Computed values

| formula | symmetry | system | theory | remark | ν at 50% cumulative κL [THz] | cutoff phonon mean free path for 50% accumulation of κ_lat [nm] |
|---|---|---|---|---|---|---|
| cubic boron monoarsenide | F-43m | Cu_i, charge state +1, free-carrier scattering neglected, defect concentration 1 × 10²⁰ cm⁻³, T = 300 K, RTA | HSE06 (partly with r2SCAN force constants) + T-matrix and Boltzmann transport | the same calculation in r2SCAN missed its lab check on dopants that give free carriers | 3.5 | 260 |
| BN | F-43m | Zn on B's site, charge +1, 2 unpaired electrons, no free-carrier scattering, 1e20 defects/cm³, 300 K, relaxation-time approximation | PBEsol (partly with r2SCAN force constants) + T-matrix and Boltzmann transport | the same calculation in r2SCAN missed its lab check on dopants that give free carriers; the defect's scattering is probably a little low; leaves out scattering by the defect's spin or reorientation; rough, as its spin state depends on the k-points | 11 | 83 |
| zinc blende indium monoarsenide | - | Be_In, charge state -1, free-carrier scattering neglected, defect concentration 1 × 10²⁰ cm⁻³, T = 300 K, RTA | HSE06 (partly with r2SCAN force constants) + T-matrix and Boltzmann transport | the same calculation in r2SCAN missed its lab check on dopants that give free carriers; the defect's scattering is probably a little low | 1.0 | 440 |
| cubic carbon (C) | Fd-3m | Co_i, charge state -1, free-carrier scattering neglected, defect concentration 1 × 10²⁰ cm⁻³, T = 300 K, RTA | PBEsol (partly with r2SCAN force constants) + T-matrix and Boltzmann transport | the same calculation in r2SCAN missed its lab check on dopants that give free carriers; from a small supercell, whose images affect the defect strongly | 6.5 | 210 |
| 4H-carborundum | - | Cr_C, 4H, C(k) site, q = +1, 3 unpaired electrons, off-center Cr resembling an interstitial-vacancy pair, phonon-carrier scattering neglected, defect concentration 1×10²⁰ cm⁻³, T = 300 K, RTA | PBEsol (partly with r2SCAN force constants) + T-matrix and Boltzmann transport | the same calculation in r2SCAN missed its lab check on dopants that give free carriers; the defect's scattering is probably a little low; leaves out scattering by the defect's spin or reorientation; from a small supercell, whose images affect the defect strongly | 2.3 | 1400 |
| diamond cubic elemental silicon | - | Er_Si, BTE-RTA, T = 300 K, off-centre Er with q = -1, n_def = 1 × 10^20 cm^-3, phonon–electron scattering omitted | r2SCAN + T-matrix and Boltzmann transport | this method missed its lab check on dopants that give free carriers; rough, as an atom is too loosely held to be harmonic | 4.3 | 37 |
| zinc blende gallium monoarsenide | - | vanadium on the gallium site, defect conc. 1E20/cm³, zero charge, 2 unpaired e⁻, temp. 300 K, relaxation-time approx. | HSE06 (partly with r2SCAN force constants) + T-matrix and Boltzmann transport | the same calculation in r2SCAN missed its lab check; leaves out scattering by the defect's spin or reorientation; from a small supercell, whose images affect the defect strongly | 1.7 | 170 |
| periclase (magnesium monoxide) | - | As_O, neutral charge state, 1 unpaired electron, defect concentration 1 × 10²⁰ cm⁻³, T = 300 K, RTA | HSE06 (partly with r2SCAN force constants) + T-matrix and Boltzmann transport | the same calculation in r2SCAN missed its lab check; leaves out scattering by the defect's spin or reorientation | 5.9 | 24 |
| α-aluminum(III) oxide | - | Zn_i, charge state +2, free-carrier scattering neglected, defect concentration 1 × 10²⁰ cm⁻³, T = 300 K, RTA | r2SCAN + T-matrix and Boltzmann transport | this method missed its lab check on dopants that give free carriers; the defect's scattering is probably a little low | 3.9 | 56 |
| bixbyite In2O3 | Ia-3 | Na on In's site, C2-symmetric In site, neutral, 1e20 defects/cm³, 300 K, relaxation-time approximation | PBEsol (partly with r2SCAN force constants) + T-matrix and Boltzmann transport | the same calculation in r2SCAN missed its lab check | 1.2 | 150 |
| zinc blende GeSi | F-43m | Li_i, ordered model, q = +1, n_def = 1×10²⁰ cm⁻³, T = 300 K, BTE-RTA without phonon-carrier scattering | r2SCAN + T-matrix and Boltzmann transport | this method missed its lab check on dopants that give free carriers; the real, disordered material conducts heat much less well | 1.9 | 1000 |
| wurtzite aluminium nitride | - | Si_N, charge state -1, free-carrier scattering neglected, defect concentration 1 × 10²⁰ cm⁻³, T = 300 K, RTA | PBEsol (partly with r2SCAN force constants) + T-matrix and Boltzmann transport | the same calculation in r2SCAN missed its lab check on dopants that give free carriers; the defect's scattering is probably a little low; the change in the bonds probably reaches beyond the atoms calculated | 3.2 | 270 |